First-principles data

At the UppASD on a fit to orders in HSE06 level, FeOsO4 (I41md) shows a T_N used for spin dynamics of 1052 K, a highest magnon frequency at room temperature of 44.5 THz and a spectral width of the highest-frequency magnon peak at room temperature of 2.2 THz.

At the r²SCAN level, FeYSr3N4 (P21) (remark: the magnetic order is undecided) shows a magnetization M of 0.00 μB/atom.

According to r²SCAN, BaGeP3 (Cmcm) has a mean atomic volume of 26.5 Å³ per atom.

According to r²SCAN, Na2Zn2O3 (P41212) has a ρ of 4.14 g/cc, a decomposition energy (negative if stable) of 53 meV per atom and an E_coh per atom of 3.48 eV/atom.

At the r²SCAN level, YScF6 (Pmn21) shows a ρ of 4.49 g/cc, a decomposition energy (negative if stable) of 23 meV per atom and an E_coh per atom of 6.03 eV/atom.

At the r²SCAN level, InPd2F7 (C2221) shows a decomposition energy (negative if stable) of 30 meV per atom and an E_coh per atom of 3.61 eV/atom.

At the r²SCAN level, the (151) surface of CoLaSi2 (Cmcm) shows a γ_surf of 1.35 J/m2.

At the r²SCAN+rVV10 level, Cu3Ti3Sb4 (R3m) (remark: the magnetic order is undecided) shows a magnetization M of 0.12 μB/atom.